Calculated properties

Within r²SCAN molecular dynamics, one impact of a neutral 50 eV Ar atom on bare p(2×2)-reconstructed Si0.5Ge0.5(100) surface with buckled dimers (target at 0 K, bombarded at normal incidence, line of incidence 0.80 Å from Ge in the surface plane and 1.81 Å from Ge 1.5 Å beneath it, depth zero at the highest host atom, negative on the vacuum side) (remark: one trajectory, not a mean) is found to have a projectile KE after 24.1 fs of 20.05 eV, a projectile KE after 30.4 fs of 23.17 eV, a projectile KE after 42.5 fs of 23.64 eV, a projectile KE after 75.5 fs of 0.59 eV, a projectile KE after 198.7 fs of 0.45 eV and a projectile KE after 276.7 fs of 0.60 eV.
Within r²SCAN molecular dynamics, one impact of a neutral 25 eV Kr atom on fluorinated monoclinic HfO2(-111), with 18.3 F per nm² (incident along the normal, aimed at a point 0.1 Å from the highest Hf atom, on a line that passes 0.54 Å from F 1.8 Å above the top and 0.10 Å from Hf at the top, slab at 0 K, depths below the host's highest atom, negative above it) (remark: one trajectory, not a mean) is found to have a projectile KE after 91.4 fs of 1.33 eV, a projectile KE after 125.5 fs of 1.58 eV, a projectile KE after 156.8 fs of 2.16 eV, a projectile KE after 210.2 fs of 2.25 eV and a projectile KE after 237.2 fs of 2.24 eV.